Simulation summary

O8Si2SnZr (space group I-4, No. 82), -1.5% biaxial strain parallel to (001) | PBEsol | cell volume per atom 9.7 Å^3/atom
Ge2Te3 (space group P-31m, No. 162), [0001] axis strained uniaxially by +0.5% | r2SCAN+rVV10 | unit-cell edge length a 6.939 Å | lattice constant c 7.110 Å | mass per unit volume 5.914 g/cc | mean nearest-neighbour (NN) spacing 2.617 Å | min. Ge–1NN distance 2.415 Å | longest Ge bond length in the first coordination shell 2.933 Å
AgCa2CuF2S2 (space group P-4m2, No. 115) | GW (G0W0@PBE) | absorption edge at α = 10 μm⁻¹ 3.927 eV | reflectance at 589 nm 17.68 % | real refractive index (589 nm) 2.451 | 589 nm extinction coefficient 0.009 | real refractive index (193 nm) 2.060 | 193 nm extinction coefficient 1.661
hafnium zirconium nickel antimonide Hf2ZrNi4Sb4 (space group I-42m, No. 121) | HSE06 (remark: doubtful) | harmonic mean of the directional hole effective masses 0.527 m_0
yttrium gallium tin silicide YGaSnSi (space group P4/mmm, No. 123), constrained to the YGaSiGe lattice | r²SCAN | density of states N(E) averaged over approximately E_F ± 0.2 eV 0.409 states/eV per atom
hafnium cobalt nickel silicide HfCoNiSi3 (space group R3m, No. 160), +1% biaxial strain parallel to (0001) | vdW-DF | density of states N(E) averaged over approximately E_F ± 0.2 eV 0.359 states/eV per atom
Ti10Zn8InGa (space group I4/mmm) | r²SCAN | density of states N(E) averaged over approximately E_F ± 0.4 eV 0.923 states/eV per atom
PtPd2Al intermetallic (space group Fmmm, No. 69), [100] axis strained uniaxially by -1% | EAM (force field) (remark: doubtful) | cell volume per atom 14.9 Å^3/atom
AsCuPdSSe (space group Cmc21, No. 36) | PBEsol | density of states N(E) averaged over approximately E_F ± 0.2 eV 0.346 states/eV per atom
WPtNi2Al4 intermetallic (space group R3m, No. 160) | EAM (force field) | softest optical mode frequency at q = 0 (negative if unstable) 11.52 cm-1
AsN3O2Si4 (space group Cc, No. 9), P1 configuration, 31% heteroatomic pairs | SCAN | calculated band gap 3.63 eV
platinum silver fluoride PtAgF6 (space group R-3, No. 148), initialized in the R-3 phase | PBEsol | cell volume per atom 13.8 Å^3/atom
K2TeO2F4 (space group I4/m) | PBEsol | cell volume per atom 16.5 Å^3/atom
silver silicide Ag2Si3 (space group P-3m1, No. 164) | RPA@r2SCAN | formation energy from the elements 0.51 eV atom⁻¹
lithium lanthanum sulfide LiLaS2 (space group R-3m, No. 166) | sX-LDA | calculated band gap 2.28 eV
AgIn5S7Se (space group R3m, No. 160), constrained to the Sc5AgSeS7 lattice | HSE06 | mean nearest-neighbour (NN) spacing 2.508 Å | mean first-shell distance at the In site 2.602 Å